compound  space group  expt.  method  computed band gap [eV]
LaFrO₂  P6₃/mmc  -  DD-RSH-CAM with spin-orbit coupling  5.20
Bi₂LaTe₃I₃  P31m  -  HSE06+D3  2.39
K2Ta2WO9  P3  -  HSE  3.57
zinc-blende InAs  -  band gap = 0.36 eV (zinc blende)  HSE06 with spin-orbit coupling  0.30